Simulation summary

Calculations on Ru2GeP [#14] with r²SCAN yield a second-order elastic constant C44 of 98.8 GPa, a second-order elastic constant C55 of 124 GPa, a second-order elastic constant C66 of 122 GPa, a second-order elastic constant C15 of 3.8 GPa, a second-order elastic constant C25 of 0.1 GPa and a second-order elastic constant C35 of -0.8 GPa.
Calculations on Ca2B5 [#15] with r²SCAN yield a second-order elastic constant C11 of 180 GPa, a second-order elastic constant C12 of 8.6 GPa, a second-order elastic constant C13 of 61.8 GPa, a second-order elastic constant C22 of 256 GPa, a second-order elastic constant C23 of 39.0 GPa and a second-order elastic constant C33 of 228 GPa.
Calculations on calcium magnesium silicide [#11] with r²SCAN yield a second-order elastic constant C44 of 48.7 GPa, a second-order elastic constant C55 of 43.8 GPa, a second-order elastic constant C66 of 49.9 GPa, a second-order elastic constant C15 of -2.5 GPa, a second-order elastic constant C25 of 1.2 GPa and a second-order elastic constant C35 of 0.5 GPa.
Calculations on Zn2MnWO6 [#146] with r²SCAN+U yield a second-order elastic constant C15 of 3.8 GPa.
Calculations on FeTi6N4 [#63] with r²SCAN yield a second-order elastic constant C11 of 471 GPa, a second-order elastic constant C12 of 160 GPa, a second-order elastic constant C13 of 114 GPa, a second-order elastic constant C22 of 434 GPa, a second-order elastic constant C23 of 147 GPa and a second-order elastic constant C33 of 444 GPa.
With r²SCAN, we obtain for LaY2RhPd2Sn3 [#38] a second-order elastic constant C11 of 131 GPa, a second-order elastic constant C12 of 86.2 GPa, a second-order elastic constant C13 of 84.9 GPa, a second-order elastic constant C22 of 154 GPa, a second-order elastic constant C23 of 61.3 GPa and a second-order elastic constant C33 of 162 GPa.
Calculations on Y2CuSi [#11] with r²SCAN yield a second-order elastic constant C46 of 0.0 GPa.
With r²SCAN, we obtain for LaHf2Ir2 [I4/mmm] a second-order elastic constant C11 of 189 GPa, a second-order elastic constant C12 of 118 GPa, a second-order elastic constant C13 of 110 GPa, a second-order elastic constant C33 of 185 GPa, a second-order elastic constant C44 of 22.4 GPa and a second-order elastic constant C66 of 48.0 GPa.
With r²SCAN+U+rVV10, we obtain for Ag6NiBr12 [#148] a second-order elastic constant C15 of 1.6 GPa.
With r²SCAN+U, we obtain for Ba2CoTiO6 [#12] a second-order elastic constant C46 of -11.1 GPa.
Calculations on Sc2FeGe2 [#55] with r²SCAN yield a second-order elastic constant C44 of 97.2 GPa, a second-order elastic constant C55 of 75.3 GPa and a second-order elastic constant C66 of 80.3 GPa.
With r²SCAN, we obtain for TiRhSi [#189] a second-order elastic constant C11 of 340 GPa, a second-order elastic constant C12 of 141 GPa, a second-order elastic constant C13 of 151 GPa, a second-order elastic constant C33 of 288 GPa and a second-order elastic constant C44 of 112 GPa.
Calculations on CaIr2Sb2 [#129] with r²SCAN yield a second-order elastic constant C11 of 154 GPa, a second-order elastic constant C12 of 99.3 GPa, a second-order elastic constant C13 of 116 GPa, a second-order elastic constant C33 of 198 GPa, a second-order elastic constant C44 of 32.8 GPa and a second-order elastic constant C66 of 34.7 GPa.
With r²SCAN, we obtain for NbCo4Rh [#216] a second-order elastic constant C11 of 322 GPa, a second-order elastic constant C12 of 175 GPa and a second-order elastic constant C44 of 87.9 GPa.
Calculations on SrPtV2O8 [#164] with r²SCAN yield a second-order elastic constant C11 of 145 GPa, a second-order elastic constant C12 of 78.5 GPa, a second-order elastic constant C13 of 54.9 GPa, a second-order elastic constant C33 of 106 GPa, a second-order elastic constant C44 of 18.1 GPa and a second-order elastic constant C14 of 17.3 GPa.
With r²SCAN, we obtain for Ba2HfOS3 [#71] a second-order elastic constant C44 of 31.1 GPa, a second-order elastic constant C55 of 16.5 GPa and a second-order elastic constant C66 of 50.6 GPa.
With r²SCAN+U, we obtain for Ni2Pd3O8 [#12] a second-order elastic constant C44 of 80.3 GPa, a second-order elastic constant C55 of 58.1 GPa, a second-order elastic constant C66 of 42.7 GPa, a second-order elastic constant C15 of 30.9 GPa, a second-order elastic constant C25 of 0.4 GPa and a second-order elastic constant C35 of 19.6 GPa.
With r²SCAN, we obtain for CaAg5SbO6 [P-31c] a second-order elastic constant C11 of 145 GPa, a second-order elastic constant C12 of 95.1 GPa, a second-order elastic constant C13 of 76.8 GPa, a second-order elastic constant C33 of 242 GPa, a second-order elastic constant C44 of 15.2 GPa and a second-order elastic constant C15 of 1.2 GPa.
Calculations on Y2Sc2Ge2O [#139] with r²SCAN yield a second-order elastic constant C11 of 203 GPa, a second-order elastic constant C12 of 64.2 GPa, a second-order elastic constant C13 of 48.4 GPa, a second-order elastic constant C33 of 160 GPa, a second-order elastic constant C44 of 53.4 GPa and a second-order elastic constant C66 of 86.7 GPa.
Calculations on Mg3Rh4As [I4/mmm] with r²SCAN yield a second-order elastic constant C11 of 271 GPa, a second-order elastic constant C12 of 95.9 GPa, a second-order elastic constant C13 of 97.4 GPa, a second-order elastic constant C33 of 237 GPa, a second-order elastic constant C44 of 77.1 GPa and a second-order elastic constant C66 of 81.9 GPa.
Calculations on V3Ru4Ga [Pmmm] with r²SCAN yield a second-order elastic constant C11 of 387 GPa, a second-order elastic constant C12 of 177 GPa, a second-order elastic constant C13 of 179 GPa, a second-order elastic constant C22 of 401 GPa, a second-order elastic constant C23 of 180 GPa and a second-order elastic constant C33 of 397 GPa.
Calculations on Mg2RuSn [P63/mmc] with r²SCAN yield a second-order elastic constant C11 of 181 GPa, a second-order elastic constant C12 of 105 GPa, a second-order elastic constant C13 of 41.0 GPa, a second-order elastic constant C33 of 123 GPa and a second-order elastic constant C44 of 31.6 GPa.
Calculations on LaMg3 [Fm-3m] with r²SCAN yield a second-order elastic constant C11 of 63.6 GPa, a second-order elastic constant C12 of 26.0 GPa and a second-order elastic constant C44 of 38.8 GPa.
Calculations on MnZr2S4 [#8] with r²SCAN yield a second-order elastic constant C11 of 79.1 GPa, a second-order elastic constant C12 of 31.0 GPa, a second-order elastic constant C13 of 50.5 GPa, a second-order elastic constant C22 of 134 GPa, a second-order elastic constant C23 of 39.0 GPa and a second-order elastic constant C33 of 96.2 GPa.
With r²SCAN, we obtain for Sc6Ni5Cu [Cmmm] a second-order elastic constant C44 of 49.7 GPa, a second-order elastic constant C55 of 49.6 GPa and a second-order elastic constant C66 of 44.5 GPa.
With r²SCAN+rVV10, we obtain for La4GeBi2 [#122] a second-order elastic constant C11 of 108 GPa, a second-order elastic constant C12 of 35.1 GPa, a second-order elastic constant C13 of 20.6 GPa, a second-order elastic constant C33 of 88.1 GPa, a second-order elastic constant C44 of 21.5 GPa and a second-order elastic constant C66 of 27.5 GPa.
With r²SCAN, we obtain for BaSr4Pd [#15] a second-order elastic constant C46 of 1.3 GPa.
Calculations on CuInS2 [Pnma] with r²SCAN yield a second-order elastic constant C11 of 108 GPa, a second-order elastic constant C12 of 59.6 GPa, a second-order elastic constant C13 of 52.0 GPa, a second-order elastic constant C22 of 115 GPa, a second-order elastic constant C23 of 51.9 GPa and a second-order elastic constant C33 of 150 GPa.
Calculations on V2Te2O7F2 [#2] with r²SCAN+U+rVV10 yield a second-order elastic constant C11 of 146 GPa, a second-order elastic constant C12 of 24.5 GPa, a second-order elastic constant C13 of 27.1 GPa, a second-order elastic constant C22 of 60.3 GPa, a second-order elastic constant C23 of 28.8 GPa and a second-order elastic constant C33 of 155 GPa.
Calculations on Y2VMoSi2C [Cm] with r²SCAN yield a second-order elastic constant C11 of 272 GPa, a second-order elastic constant C12 of 113 GPa, a second-order elastic constant C13 of 65.8 GPa, a second-order elastic constant C22 of 196 GPa, a second-order elastic constant C23 of 91.5 GPa and a second-order elastic constant C33 of 248 GPa.
Calculations on BaRh4Bi12 [#204] with r²SCAN+rVV10 yield a second-order elastic constant C11 of 152 GPa, a second-order elastic constant C12 of 44.4 GPa and a second-order elastic constant C44 of 28.5 GPa.
With r²SCAN, we obtain for GdScGe [#139] a second-order elastic constant C11 of 129 GPa, a second-order elastic constant C12 of 46.8 GPa, a second-order elastic constant C13 of 38.5 GPa, a second-order elastic constant C33 of 171 GPa, a second-order elastic constant C44 of 45.4 GPa and a second-order elastic constant C66 of 70.6 GPa.